Relaxed structures from a DFT study of interstitial H near the interface of Si2N2O on Si(001)

They can include metastable forms and reference structures, such as a clean host or a free molecule. Learned potentials proposed many of the starting structures, and made any amorphous part.

A periodic cell (H17N100O50Si322, net moment 1 μB), relaxed in HSE06:
489
Lattice="11.5491 11.5491 0 -11.5491 11.5491 0 -0.0578 0.2343 28.0609" pbc="T T T"
O -4.213 7.477 0.099
O 7.343 7.481 0.095
N -0.222 0.227 0.168
N -0.221 11.78 0.175
N -8.042 14.873 0.376
N 3.506 14.871 0.374
Si -2.044 3.91 0.732
Si -5.008 11.499 0.681
Si 6.544 11.498 0.677
Si -2.044 15.465 0.735
Si -5.672 7.63 0.864
Si 5.886 7.628 0.866
Si 1.364 7.759 0.918
Si -10.168 11.879 0.893
Si 1.383 11.878 0.897
Si -6.448 15.243 0.946
Si 5.102 15.239 0.943
Si 1.362 19.309 0.912
Si -1.071 7.802 1.016
Si -1.844 11.652 0.99
Si 9.705 11.65 0.982
Si -1.073 19.352 1.015
Si 2.083 4.017 1.15
Si 2.083 15.565 1.147
Si -9.652 9.803 2.04
Si 1.899 9.803 2.043
Si -1.922 5.863 2.098
Si -5.588 9.646 2.095
Si 5.964 9.646 2.095
Si -5.73 13.357 2.126
Si 5.82 13.355 2.124
Si -1.923 17.415 2.101
Si 5.59 5.71 2.199
Si 5.586 17.258 2.194
Si -2.015 2.058 2.257
Si -1.788 9.678 2.259
Si -2.013 13.611 2.259
Si -1.789 21.228 2.257
Si 1.677 2.08 2.415
Si 1.928 5.975 2.373
Si 1.68 13.629 2.416
Si 1.926 17.525 2.369
Si -7.649 9.754 3.376
Si 3.903 9.755 3.378
Si -3.904 5.807 3.453
Si -7.739 13.459 3.49
Si 3.812 13.459 3.491
Si -3.903 17.358 3.458
Si -0.067 5.764 3.602
Si -3.762 9.613 3.568
Si 7.787 9.615 3.569
Si 0.098 9.742 3.619
Si -3.914 13.536 3.599
Si 7.634 13.535 3.599
Si -0.067 17.318 3.604
Si 0.097 21.292 3.617
Si -0.182 2.036 3.746
Si 3.831 5.927 3.699
Si -0.179 13.586 3.748
Si 3.828 17.473 3.695
Si -3.871 3.933 4.903
Si -3.861 7.698 4.911
Si -0.004 7.755 4.911
Si -7.679 7.893 4.914
Si 3.873 7.896 4.917
Si -7.715 11.586 4.887
Si -3.842 11.574 4.909
Si 3.835 11.587 4.889
Si 7.705 11.575 4.912
Si -7.709 15.424 4.87
Si 3.841 15.423 4.87
Si -3.869 15.482 4.904
Si -3.862 19.25 4.914
Si -0.01 19.308 4.915
Si -0.028 0.07 5.012
Si -0.026 11.618 5.014
Si -0.064 3.938 5.054
Si -0.06 15.49 5.052
Si -5.799 15.479 6.249
Si -1.999 3.926 6.339
Si 1.938 3.885 6.272
Si -1.932 7.733 6.284
Si -5.775 7.793 6.295
Si 1.931 7.778 6.27
Si 5.775 7.798 6.3
Si -9.617 11.611 6.295
Si -5.783 11.601 6.251
Si -1.96 11.585 6.33
Si 1.934 11.612 6.298
Si 5.765 11.604 6.256
Si 9.587 11.589 6.331
Si 1.939 15.434 6.273
Si -1.994 15.478 6.336
Si 5.751 15.478 6.251
Si -1.939 19.292 6.293
Si 1.929 19.325 6.268
Si 1.948 5.819 7.609
Si 5.744 5.836 7.634
Si -9.618 13.536 7.649
Si -5.778 13.549 7.604
Si 5.77 13.55 7.612
Si 1.948 17.368 7.611
Si 5.744 17.383 7.636
Si 1.905 21.236 7.649
Si -1.953 5.831 7.687
Si -5.775 9.712 7.655
Si -1.949 9.655 7.664
Si 1.911 9.689 7.654
Si 5.773 9.718 7.664
Si 9.586 9.669 7.676
Si -1.953 13.535 7.659
Si 1.934 13.537 7.653
Si 9.588 13.534 7.666
Si -1.951 17.383 7.685
Si -0.011 1.989 8.991
Si -3.889 5.821 9.024
Si 0.02 5.788 8.978
Si 3.832 5.81 9.009
Si -7.711 9.7 9.005
Si -3.864 9.69 9.022
Si -0.007 9.677 9.014
Si 3.84 9.706 9.018
Si 7.673 9.718 9.047
Si -3.877 13.544 8.999
Si -0.007 13.538 8.994
Si 7.665 13.543 9.017
Si -7.691 13.559 8.986
Si 3.857 13.562 8.995
Si 0.02 17.339 8.978
Si -3.887 17.375 9.019
Si 3.832 17.358 9.012
Si -0.013 21.226 9.01
Si 0.018 7.71 10.316
Si 3.839 7.746 10.329
Si -7.697 11.655 10.347
Si -3.884 19.311 10.343
Si 0.017 19.261 10.316
Si 3.838 19.296 10.326
Si 0.005 3.886 10.393
Si -3.89 7.751 10.352
Si -11.56 11.626 10.35
Si -3.846 11.631 10.355
Si 0.001 11.627 10.358
Si 3.851 11.664 10.366
Si 7.669 11.656 10.413
Si -7.719 15.442 10.405
Si -3.873 15.441 10.399
Si 0.005 15.438 10.394
Si 3.827 15.445 10.415
Si 7.673 15.44 10.413
Si -1.922 7.719 11.63
Si -1.922 19.27 11.629
Si -5.815 7.711 11.699
Si 1.929 7.745 11.688
Si 5.747 7.722 11.688
Si -5.768 11.62 11.696
Si -1.919 11.642 11.71
Si 9.629 11.648 11.726
Si -9.628 11.691 11.698
Si 1.928 11.697 11.721
Si 1.929 19.297 11.685
Si -1.923 3.885 11.762
Si 1.907 3.881 11.803
Si 5.735 11.659 11.78
Si -5.8 15.414 11.772
Si -1.927 15.434 11.756
Si 1.904 15.437 11.81
Si 5.744 15.418 11.789
Si -1.916 9.649 12.937
Si -9.634 9.73 12.944
Si -1.915 21.196 12.942
Si -5.834 9.659 12.974
Si 1.914 9.725 12.954
Si 5.697 9.655 12.994
Si -1.96 5.853 13.056
Si 1.929 5.853 13.104
Si -5.774 17.361 13.085
Si -1.962 17.402 13.053
Si 1.932 17.412 13.107
Si 5.756 17.354 13.108
Si -1.872 1.977 13.18
Si -9.647 13.515 13.234
Si -5.761 13.486 13.154
Si -1.875 13.517 13.164
Si 1.904 13.533 13.256
Si 5.733 13.547 13.254
Si -3.867 9.53 14.201
Si 7.676 9.535 14.201
Si -7.764 9.666 14.322
Si 0.002 9.835 14.27
Si 0.009 21.372 14.271
Si -0.044 6.001 14.39
Si 3.769 9.65 14.353
Si -0.042 17.542 14.382
Si -3.864 5.772 14.459
Si 3.882 5.788 14.46
Si -7.67 13.374 14.55
Si -3.8 13.475 14.504
Si 7.747 13.482 14.525
Si -3.858 17.315 14.462
Si 3.86 17.333 14.502
Si -0.008 2.036 14.696
Si 3.8 13.515 14.705
Si -0.017 13.587 14.681
Si -3.883 11.36 15.583
Si 7.662 11.359 15.591
Si -3.937 7.739 15.732
Si -0.033 8.017 15.663
Si -7.356 15.356 15.71
Si -3.945 19.29 15.723
Si 3.782 19.334 15.712
Si -0.016 19.548 15.664
Si -0.016 4.2 15.847
Si 3.748 7.755 15.756
Si 0.043 15.741 15.839
Si -3.736 3.89 15.895
Si -7.735 11.396 15.9
Si 3.796 11.416 15.907
Si -0.107 11.499 15.939
Si -3.647 15.429 15.89
Si -0.107 23.037 15.937
Si 3.818 15.537 16.08
Si -1.995 8.231 16.927
Si -5.689 10.664 16.891
Si 5.846 10.678 16.892
Si -1.994 19.772 16.903
H 3.019 4.581 17.016
Si -5.891 8.158 17.049
Si 5.651 8.162 17.048
Si 1.8 7.896 17.12
Si 1.859 19.417 17.08
Si -2.184 11.13 17.161
Si 9.368 11.117 17.164
Si -5.549 15.162 17.181
Si 5.898 15.21 17.226
Si -1.84 4.445 17.317
Si -9.721 11.108 17.256
Si 1.826 11.115 17.268
Si -1.758 15.978 17.311
Si 1.824 16.195 17.325
Si 1.589 4.761 17.472
N 1.882 9.466 18.005
N -2.459 9.607 18.049
N 9.1 9.588 18.043
O 9.291 12.545 18.011
O -2.266 12.558 18.006
N 1.697 17.855 18.026
N 1.912 20.999 17.978
N 1.521 6.401 18.114
N -5.431 13.714 18.242
H -1.516 3.363 18.267
N 6.085 13.735 18.259
H -1.457 14.909 18.286
O -6.23 7.247 18.413
O 5.329 7.251 18.414
O 1.378 3.511 18.525
Si -1.798 6.61 18.503
O 1.507 15.056 18.484
Si -1.769 18.138 18.456
N -9.631 12.215 18.603
N 1.938 12.217 18.611
N -5.277 16.211 18.595
N 6.304 16.231 18.625
Si -5.382 12.026 18.722
Si 6.153 12.038 18.725
N -3.317 7.191 19.093
N -3.281 18.704 19.084
Si 1.692 2.211 19.431
Si 5.488 5.959 19.401
Si 1.731 13.765 19.425
Si 5.498 17.519 19.418
Si 8.301 8.85 19.47
Si -3.271 8.883 19.477
Si -2.707 13.011 19.487
Si 8.846 13.001 19.49
Si -4.925 14.796 19.494
Si 6.638 14.801 19.505
N -6.699 11.233 19.6
N 4.853 11.211 19.604
N -0.521 18.6 19.636
N -0.606 7.057 19.744
Si 1.631 9.48 19.71
Si -8.243 11.91 19.701
Si 3.315 11.897 19.72
Si 1.121 18.109 19.678
Si 1.662 21.009 19.683
Si 1.042 6.613 19.779
H -3.684 6.719 19.913
O -4.76 9.407 19.921
O 6.817 9.389 19.926
N -4.05 12.024 19.882
N 7.492 12.025 19.876
N -8.204 13.621 19.945
H -3.642 18.221 19.9
N 4.083 5.141 19.985
O 0.052 9.676 20.04
N 3.37 13.604 19.975
N -3.321 14.569 19.96
N 8.24 14.559 19.965
N 4.107 16.679 19.997
O 0.086 21.206 20.031
N 2.108 19.463 20.337
N 2.07 7.942 20.386
O -1.435 12.73 20.448
O 10.119 12.721 20.451
N -9.023 10.638 20.606
N 2.514 10.643 20.625
Si -7.453 14.977 20.644
Si 5.514 10.014 20.749
Si 4.117 14.966 20.665
Si -0.699 19.953 20.715
N 1.319 5.327 20.813
O -5.298 6.483 20.828
Si -0.749 8.449 20.756
Si -6.053 10.032 20.751
O -5.865 14.664 20.823
O 5.707 14.666 20.843
N 1.344 16.866 20.781
O -5.298 18.009 20.811
N 0.802 14.048 20.936
N -2.317 20.348 20.932
N 0.8 2.488 20.963
N -2.363 8.844 20.952
Si 2.985 5.485 21.242
Si 2.999 17.027 21.241
N -6.83 8.606 21.435
N 4.724 8.593 21.428
Si -0.716 2.069 21.603
Si -4.063 11.899 21.599
Si 7.488 11.885 21.592
Si -0.711 13.629 21.591
Si -3.124 14.822 21.671
Si 8.424 14.808 21.68
O -1.518 3.494 21.793
Si 1.333 3.903 21.807
Si 3.074 8.149 21.824
O -1.515 15.054 21.777
Si 1.341 15.455 21.789
Si 3.071 19.687 21.803
N 3.05 3.89 21.874
N 3.057 15.434 21.88
N 6.018 11.14 21.991
N -5.534 11.153 21.99
H -3.87 4.43 22.121
Si 5.901 7.441 22.09
Si -5.657 7.459 22.105
H -3.868 15.995 22.11
O -0.062 8.249 22.215
O -0.039 19.734 22.185
Si -9.133 10.785 22.282
Si 2.419 10.79 22.302
N 8.702 10.976 22.344
N -2.856 10.996 22.368
N 3.062 6.593 22.515
Si -2.897 9.315 22.505
Si 8.68 9.291 22.474
N -3.517 13.335 22.487
N 8.034 13.314 22.487
N 3.065 18.138 22.511
N 7.165 8.466 22.724
O -7.943 11.726 22.743
O 3.608 11.741 22.741
N -4.404 8.484 22.756
O -10.474 11.443 22.841
O 1.072 11.438 22.857
N -8.977 9.261 22.983
N 2.596 9.272 23.011
N -0.807 1.421 23.22
Si -6.423 11.884 23.23
Si 5.131 11.882 23.227
N -0.804 12.985 23.213
Si -2.422 12.289 23.419
Si 9.131 12.264 23.409
N -6.391 13.594 23.392
N 5.162 13.592 23.395
H -5.516 14.096 23.408
H 6.037 14.094 23.428
N 0.798 15.815 23.435
N 0.793 4.266 23.451
N -6.171 6.393 23.468
N 5.38 6.389 23.463
H -4.787 8.798 23.647
H 6.78 8.798 23.608
Si -0.463 19.622 23.745
Si -0.475 8.096 23.773
Si 0.808 1.097 23.892
O -3.607 6.059 23.869
N -1.849 9.136 23.938
Si 0.803 12.652 23.895
O -3.606 17.603 23.867
N -1.825 20.677 23.912
Si 3.771 5.983 23.99
N -1.023 6.513 23.96
N -9.36 13.692 23.966
N 2.186 13.693 23.968
Si 3.772 17.53 23.99
N -1.026 18.049 23.953
Si -7.688 14.166 24.306
Si 3.859 14.162 24.306
N 3.485 4.328 24.445
Si -0.239 5.112 24.437
N 3.486 15.874 24.446
Si -0.24 16.65 24.424
Si -5.026 5.986 24.619
Si -5.025 17.534 24.616
Si 2.177 20.904 24.64
Si 1.881 3.695 24.686
Si 2.183 9.367 24.664
Si 1.881 15.249 24.684
Si -2.35 5.952 24.835
N -6.141 11.371 24.826
N 5.411 11.367 24.823
Si -2.349 17.492 24.832
N 0.867 19.759 24.843
N 0.864 8.227 24.861
H -9.805 10.688 24.938
N -3.03 11.598 24.923
N 8.522 11.579 24.911
N -1.68 4.369 25.034
H 1.756 10.702 24.961
N -1.68 15.909 25.03
H -6.35 10.433 25.138
H 5.214 10.425 25.132
Si 9.206 10.045 25.278
Si -2.361 10.06 25.298
O -5.002 16.049 25.263
O 6.548 16.048 25.261
N 3.201 6.808 25.401
N 3.202 18.351 25.401
O -10.986 12.271 25.453
O 0.55 12.273 25.453
O -8.118 9.308 25.742
O -5.118 7.149 25.76
O 6.434 7.148 25.758
O 3.436 9.313 25.766
N 0.686 5.526 25.874
Si 1.507 6.989 25.877
N 0.693 17.061 25.86
Si 1.508 18.53 25.868
N -7.427 13.637 25.973
N 4.123 13.632 25.972
O -3.48 9.217 26.135
O 8.089 9.201 26.117
Si -6.129 12.544 26.075
Si 5.421 12.54 26.071
N 6.867 13.518 26.146
O -2.65 6.704 26.244
N -4.686 13.525 26.158
O -2.648 18.238 26.244
N 1.636 3.244 26.35
O -1.149 10.507 26.294
N -1.756 13.304 26.346
N 9.794 13.298 26.331
N 1.635 14.787 26.348
O -1.136 22.049 26.276
Si 8.258 12.54 26.375
Si -3.293 12.552 26.389
Si -1.786 3.443 26.459
Si 10.974 12.033 26.543
Si -1.787 14.997 26.463
Si -3.86 7.727 26.606
Si -0.579 12.038 26.552
Si -4.67 15.189 26.622
Si 6.881 15.181 26.616
Si -3.853 19.268 26.602
Si 3.538 7.951 26.659
Si 3.535 19.503 26.65
Si -8.607 13.984 27.156
Si 2.942 13.98 27.154
Si 0.802 4.422 27.267
Si 0.804 15.967 27.263
N -3.173 3.886 27.383
N 1.981 7.663 27.4
N -3.174 15.442 27.386
N 1.975 19.215 27.39
O -6.098 11.682 27.466
O 5.454 11.68 27.464
O -5.757 15.784 27.614
O 5.793 15.771 27.61
N -0.757 3.991 27.705
O -6.854 8.021 27.736
O 4.702 8.01 27.742
H -1.533 8.166 27.665
N -0.758 15.552 27.706
H -1.536 19.713 27.664
O -9.144 12.564 27.795
O 2.405 12.561 27.796
N 8.143 11.848 28.009
N -3.409 11.853 28.019

A periodic cell (H17N100O50Si322, charge -1), relaxed in HSE06:
489
Lattice="11.5491 11.5491 0 -11.5491 11.5491 0 -0.0578 0.2343 28.0609" pbc="T T T"
O -4.208 7.489 0.095
O 7.342 7.488 0.095
N -0.222 0.227 0.166
N -0.222 11.775 0.168
N -8.043 14.874 0.37
N 3.507 14.872 0.372
Si -2.043 3.909 0.731
Si -5.007 11.499 0.678
Si 6.544 11.498 0.677
Si -2.043 15.46 0.732
Si -5.667 7.633 0.862
Si 5.882 7.632 0.862
Si 1.361 7.76 0.911
Si -10.168 11.879 0.893
Si 1.381 11.878 0.895
Si -6.449 15.241 0.944
Si 5.102 15.24 0.944
Si 1.361 19.308 0.912
Si -1.075 7.804 1.016
Si -1.845 11.65 0.982
Si 9.705 11.651 0.981
Si -1.075 19.354 1.015
Si 2.08 4.016 1.143
Si 2.082 15.565 1.145
Si -9.655 9.804 2.04
Si 1.894 9.803 2.042
Si -1.925 5.865 2.097
Si -5.59 9.649 2.096
Si 5.96 9.649 2.095
Si -5.732 13.357 2.127
Si 5.818 13.356 2.127
Si -1.925 17.415 2.098
Si 5.585 5.712 2.194
Si 5.586 17.261 2.194
Si -2.017 2.06 2.257
Si -1.792 9.681 2.259
Si -2.016 13.609 2.257
Si -1.791 21.23 2.258
Si 1.674 2.081 2.415
Si 1.92 5.976 2.368
Si 1.675 13.63 2.415
Si 1.921 17.525 2.37
Si -7.652 9.76 3.378
Si 3.897 9.759 3.378
Si -3.907 5.813 3.455
Si -7.743 13.463 3.492
Si 3.807 13.463 3.492
Si -3.907 17.362 3.455
Si -0.072 5.773 3.606
Si -3.766 9.62 3.57
Si 7.784 9.62 3.569
Si 0.093 9.747 3.621
Si -3.917 13.54 3.6
Si 7.632 13.54 3.601
Si -0.072 17.322 3.606
Si 0.094 21.297 3.62
Si -0.185 2.041 3.748
Si 3.824 5.929 3.693
Si -0.184 13.59 3.748
Si 3.826 17.48 3.695
Si -3.876 3.938 4.906
Si -3.868 7.706 4.914
Si -0.016 7.765 4.92
Si -7.685 7.9 4.916
Si 3.863 7.898 4.915
Si -7.722 11.592 4.891
Si -3.849 11.581 4.914
Si 3.828 11.592 4.89
Si 7.7 11.581 4.915
Si -7.717 15.429 4.871
Si 3.834 15.43 4.87
Si -3.876 15.488 4.905
Si -3.867 19.256 4.913
Si -0.015 19.314 4.919
Si -0.035 0.075 5.018
Si -0.034 11.623 5.017
Si -0.07 3.945 5.056
Si -0.069 15.494 5.055
Si -2.005 3.936 6.343
Si 1.931 3.893 6.276
Si -1.946 7.75 6.297
Si -5.782 7.803 6.298
Si 1.923 7.785 6.275
Si 5.766 7.803 6.295
Si -9.623 11.62 6.302
Si -5.791 11.61 6.257
Si -1.969 11.595 6.337
Si 1.927 11.619 6.3
Si 5.758 11.611 6.258
Si 9.58 11.596 6.338
Si 1.932 15.443 6.275
Si -5.806 15.485 6.251
Si -2.004 15.486 6.342
Si 5.743 15.486 6.253
Si -1.945 19.3 6.296
Si 1.924 19.336 6.275
Si 1.937 5.827 7.616
Si 5.736 5.844 7.633
Si -5.788 13.558 7.612
Si 5.764 13.559 7.613
Si 1.94 17.377 7.614
Si 5.735 17.394 7.637
Si -1.965 5.844 7.691
Si -5.786 9.723 7.663
Si -1.971 9.675 7.685
Si 1.899 9.697 7.659
Si 5.76 9.721 7.661
Si 9.576 9.674 7.685
Si -9.628 13.545 7.658
Si -1.966 13.544 7.668
Si 1.925 13.545 7.655
Si 9.582 13.544 7.672
Si -1.961 17.393 7.69
Si 1.896 21.247 7.661
Si -0.019 2 9.003
Si -3.902 5.831 9.027
Si 0.006 5.796 8.984
Si 3.827 5.821 9.01
Si -7.717 9.715 9.018
Si -0.019 9.688 9.022
Si 3.83 9.716 9.02
Si 7.654 9.721 9.049
Si -0.017 13.55 8.997
Si -7.701 13.572 8.996
Si -3.891 13.555 9.014
Si 3.85 13.573 8.995
Si 7.657 13.555 9.019
Si -3.899 17.384 9.024
Si 0.011 17.352 8.983
Si 3.824 17.368 9.016
Si -0.023 21.244 9.023
Si -3.89 9.719 9.052
Si 0.004 7.719 10.322
Si 3.825 7.756 10.332
Si 0.004 19.274 10.322
Si 3.825 19.306 10.333
Si -0.022 3.9 10.404
Si -3.904 7.764 10.357
Si 7.644 7.765 10.354
Si -0.016 11.641 10.362
Si 11.514 11.642 10.37
Si -7.712 11.672 10.365
Si -3.889 11.665 10.406
Si 3.843 11.676 10.368
Si 7.669 11.661 10.405
Si -0.003 15.45 10.397
Si -7.73 15.46 10.412
Si -3.887 15.454 10.41
Si 3.823 15.454 10.418
Si 7.675 15.454 10.417
Si -1.936 7.719 11.635
Si -1.938 19.283 11.633
Si -5.828 7.729 11.707
Si 5.721 7.729 11.705
Si 1.917 7.755 11.694
Si -9.642 11.716 11.709
Si -1.933 11.652 11.724
Si 1.916 11.713 11.719
Si 9.602 11.697 11.744
Si 1.916 19.316 11.695
Si -1.942 3.844 11.787
Si 1.892 3.899 11.797
Si -5.818 11.682 11.77
Si 5.736 11.681 11.77
Si -5.812 15.428 11.787
Si -1.935 15.444 11.76
Si 1.898 15.449 11.812
Si 5.742 15.428 11.789
Si -1.922 9.65 12.944
Si 1.907 9.742 12.949
Si -1.93 21.22 12.927
Si -1.973 5.84 13.044
Si -5.856 9.681 12.985
Si 5.7 9.68 12.986
Si -9.648 9.752 12.955
Si 1.92 5.866 13.113
Si -5.805 17.366 13.106
Si -1.972 17.412 13.055
Si 1.923 17.423 13.111
Si 5.751 17.365 13.109
Si -1.749 1.972 13.249
Si -1.882 13.53 13.173
Si -9.62 13.55 13.229
Si 1.897 13.545 13.259
Si -5.819 13.561 13.255
Si 5.747 13.56 13.258
Si -3.881 9.545 14.2
Si 7.674 9.55 14.202
Si -7.778 9.706 14.339
Si 3.774 9.699 14.333
Si 0.002 9.831 14.276
Si -0.016 21.368 14.271
Si -0.063 6.003 14.382
Si -0.053 17.539 14.388
Si -3.867 5.776 14.461
Si 3.853 5.8 14.506
Si -3.806 13.49 14.512
Si 7.791 13.491 14.479
Si -3.876 17.328 14.458
Si 3.854 17.353 14.502
Si -7.75 13.539 14.703
Si 3.802 13.534 14.696
Si -0.025 13.589 14.685
Si 0.326 2.031 14.981
Si -3.893 11.37 15.586
Si 7.658 11.384 15.58
Si -3.946 7.751 15.723
Si 3.774 7.806 15.714
Si -0.018 8.005 15.663
Si -3.948 19.301 15.72
Si 3.776 19.356 15.713
Si -0.02 19.545 15.664
Si 0.002 15.737 15.844
H 1.618 2.009 15.939
Si -3.73 3.88 15.882
Si -0.003 4.235 15.869
Si 3.797 11.442 15.904
Si -7.764 11.453 15.907
Si -0.109 11.496 15.938
Si -3.739 15.439 15.89
Si -0.132 22.987 15.966
Si 3.8 3.997 16.074
Si 3.811 15.551 16.075
Si -1.994 8.229 16.904
Si -5.712 10.689 16.883
Si 5.849 10.69 16.881
Si -1.996 19.769 16.905
Si -5.894 8.174 17.05
Si 5.654 8.175 17.047
Si 1.856 7.87 17.086
Si 1.858 19.415 17.084
Si -2.186 11.123 17.155
Si 9.353 11.107 17.159
Si -5.663 15.217 17.217
Si 5.902 15.212 17.216
Si -1.831 4.44 17.309
Si 1.795 4.658 17.328
Si -9.733 11.095 17.262
Si 1.832 11.105 17.257
Si -1.822 15.974 17.302
Si 1.803 16.189 17.319
N 1.703 6.322 18.041
N 1.909 9.451 17.984
N -2.448 9.598 18.043
N 9.089 9.58 18.046
O 9.285 12.539 18.007
O -2.263 12.552 18.003
N 1.69 17.847 18.026
N 1.928 20.981 17.992
H -1.505 3.37 18.275
N -5.466 13.741 18.255
N 6.085 13.738 18.257
H -1.501 14.903 18.267
O -6.223 7.254 18.415
O 5.327 7.258 18.415
O 1.506 3.515 18.497
Si -1.785 6.591 18.46
O 1.498 15.046 18.48
Si -1.78 18.132 18.456
N -9.62 12.195 18.621
N 1.941 12.207 18.606
N -5.247 16.235 18.618
N 6.305 16.231 18.619
Si -5.397 12.043 18.717
Si 6.157 12.04 18.718
N -3.289 7.172 19.089
N -3.286 18.699 19.096
Si 1.732 2.207 19.411
Si 5.501 5.974 19.412
Si 1.733 13.755 19.417
Si 5.502 17.52 19.413
Si 8.3 8.846 19.471
Si -3.246 8.863 19.469
Si -2.704 13.006 19.481
Si 8.848 13.001 19.482
Si -4.913 14.806 19.497
Si 6.64 14.803 19.499
N -0.528 7.051 19.64
N -6.691 11.214 19.601
N 4.862 11.213 19.602
N -0.526 18.589 19.638
Si 1.117 6.564 19.682
Si 1.662 9.458 19.687
Si -8.236 11.888 19.711
Si 3.321 11.892 19.709
Si 1.118 18.099 19.676
Si 1.671 20.993 19.688
H -3.648 6.693 19.908
O -4.729 9.397 19.932
O 6.82 9.389 19.935
N -4.057 12.031 19.872
N 7.493 12.027 19.875
H -3.635 18.219 19.917
N 4.108 5.133 19.994
O 0.088 9.659 20.038
N -8.179 13.596 19.968
N 3.372 13.6 19.967
N -3.31 14.564 19.959
N 8.24 14.559 19.962
N 4.109 16.68 19.994
O 0.095 21.194 20.037
N 2.107 7.916 20.346
N 2.111 19.446 20.344
O -1.432 12.721 20.442
O 10.118 12.719 20.447
N -9.009 10.613 20.617
N 2.532 10.629 20.612
Si -0.701 8.404 20.715
Si -6.036 10.018 20.746
Si 5.517 10.017 20.747
Si -7.434 14.964 20.653
Si 4.119 14.964 20.657
Si -0.698 19.943 20.714
N 1.341 5.321 20.786
O -5.287 6.473 20.823
O 6.259 6.475 20.824
O -5.843 14.668 20.837
O 5.709 14.666 20.839
N 1.343 16.857 20.781
N 0.806 2.494 20.931
N -2.316 8.806 20.933
N 0.807 14.038 20.933
N -2.315 20.344 20.934
Si 2.999 5.476 21.238
Si 3 17.022 21.238
N -6.818 8.595 21.435
N 4.731 8.597 21.436
Si -0.704 2.069 21.585
Si -4.059 11.889 21.587
Si 7.492 11.886 21.589
Si -0.705 13.618 21.584
Si -3.117 3.257 21.673
Si -3.117 14.81 21.671
O -1.509 3.492 21.784
Si 1.34 3.903 21.781
Si 3.08 8.135 21.804
O -1.508 15.042 21.779
Si 1.345 15.446 21.785
Si 3.081 19.679 21.804
N 3.057 3.881 21.872
N 3.061 15.428 21.876
N -5.526 11.141 21.99
N 6.025 11.14 21.992
H -3.858 4.429 22.12
Si -5.642 7.45 22.099
Si 5.906 7.451 22.1
H -3.856 15.983 22.118
O -0.038 8.184 22.186
O -0.037 19.723 22.186
Si -9.124 10.77 22.288
Si 2.424 10.778 22.286
N -2.845 10.981 22.341
N 8.708 10.976 22.34
N 3.069 6.585 22.51
Si -2.866 9.297 22.474
Si 8.685 9.293 22.473
N -3.511 13.32 22.482
N 8.039 13.316 22.485
N 3.069 18.129 22.511
N -4.378 8.471 22.737
N 7.171 8.471 22.737
O 3.613 11.719 22.749
O -10.467 11.431 22.84
O 1.081 11.434 22.842
O -7.937 11.71 22.758
N -8.967 9.247 22.99
N 2.584 9.255 22.989
N -0.796 1.42 23.206
Si -6.414 11.871 23.23
Si 5.136 11.873 23.228
N -0.798 12.971 23.206
N 0.8 4.261 23.434
Si -2.413 12.27 23.402
Si 9.14 12.266 23.401
N -6.385 13.582 23.392
N 5.165 13.584 23.394
H -5.512 14.088 23.396
H 6.039 14.089 23.407
N 0.801 15.808 23.434
N -6.165 6.39 23.468
N 5.384 6.391 23.469
H -4.759 8.805 23.621
H 6.789 8.81 23.619
Si -0.46 8.072 23.745
Si -0.459 19.617 23.745
Si 0.812 1.091 23.884
O -3.603 6.052 23.872
N -1.819 9.131 23.911
Si 0.81 12.642 23.886
O -3.604 17.6 23.872
N -1.817 20.677 23.911
Si 3.775 5.977 23.986
N -1.024 6.499 23.954
N -9.355 13.684 23.961
N 2.193 13.685 23.964
Si 3.777 17.525 23.987
N -1.024 18.044 23.955
Si -7.684 14.158 24.301
Si 3.864 14.158 24.303
N 3.49 4.32 24.44
Si -0.236 5.099 24.424
N 3.491 15.869 24.443
Si -0.237 16.644 24.424
Si -5.022 5.98 24.619
Si 2.182 9.352 24.642
Si -5.023 17.53 24.62
Si 2.181 20.897 24.643
Si 1.885 3.69 24.673
Si 1.885 15.24 24.678
Si -2.345 5.941 24.836
N 0.87 8.208 24.844
N -6.13 11.361 24.827
N 5.415 11.36 24.826
Si -2.346 17.487 24.836
N 0.869 19.753 24.846
H -9.803 10.68 24.941
H 1.75 10.685 24.943
N -3.02 11.582 24.907
N 8.531 11.578 24.906
N -1.676 4.356 25.03
N -1.677 15.903 25.03
H -6.345 10.424 25.14
H 5.2 10.424 25.137
Si -2.341 10.046 25.275
Si 9.21 10.043 25.275
O -5.002 16.043 25.262
O 6.548 16.042 25.261
N 3.204 6.796 25.402
O -10.988 12.265 25.445
O 0.558 12.266 25.446
N 3.205 18.344 25.402
O -8.115 9.303 25.747
O 3.436 9.303 25.744
O -5.113 7.139 25.765
O 6.437 7.141 25.765
N 0.687 5.517 25.864
Si 1.509 6.979 25.869
N 0.691 17.059 25.861
Si 1.51 18.524 25.869
N -7.424 13.63 25.969
N 4.125 13.629 25.971
O -3.461 9.2 26.11
O 8.092 9.198 26.111
Si -6.126 12.538 26.07
Si 5.423 12.536 26.07
N -4.681 13.515 26.147
N 6.869 13.514 26.145
O -2.644 6.689 26.247
O -2.644 18.235 26.248
N 1.637 3.238 26.339
O -1.138 10.496 26.28
N -1.754 13.294 26.335
N 9.796 13.293 26.331
N 1.638 14.784 26.343
O -1.134 22.045 26.278
Si -3.289 12.538 26.374
Si 8.261 12.536 26.372
Si -1.784 3.437 26.457
Si -0.574 12.03 26.543
Si 10.977 12.03 26.541
Si -1.785 14.986 26.46
Si -3.851 7.719 26.602
Si -4.667 15.178 26.616
Si 6.883 15.176 26.615
Si -3.849 19.267 26.603
Si 3.537 7.948 26.651
Si 3.537 19.496 26.652
Si -8.606 13.982 27.15
Si 2.943 13.979 27.152
Si 0.804 4.416 27.258
Si 0.804 15.962 27.26
N -3.171 3.883 27.38
N 1.978 7.664 27.391
N -3.171 15.433 27.382
N 1.978 19.209 27.391
O -6.098 11.683 27.466
O 5.452 11.681 27.465
O -5.753 15.77 27.612
O 5.796 15.767 27.611
N -0.755 3.989 27.703
O -6.85 8.018 27.736
O 4.699 8.017 27.735
H -1.539 8.171 27.665
N -0.756 15.54 27.704
H -1.538 19.718 27.664
O -9.145 12.565 27.794
O 2.406 12.562 27.796
N -3.407 11.846 28.008
N 8.143 11.846 28.007
